4H-SiC covered by amorphous Ba2Y2O5 was studied in dielectric-dependent PBE0 (remark: a learned potential made the glass), where its computed insulator band gap equals 4.51 eV.

amorphous Al1O1.09N0.27 on GaN was studied in dielectric-dependent PBE0 (remark: a learned potential made the glass), where its computed insulator band gap equals 5.92 eV.